formula, symmetry, case, method, remark, density of states within about 0.2 eV of the Fermi energy [states/eV per atom]
LaAg2Pt3, Cmmm, on the lattice of LaRh2Pt3, BEEF-vdW, -, 0.424
GaB3As3P, P3m1, -, SCAN, -, 0.108
Cu3Sn, P63/mmc, +1.5% biaxial strain in the (11-20) plane, r2SCAN meta-GGA, doubtful, 0.278
Ti6O, Cmmm, -, r2SCAN meta-GGA, -, 0.704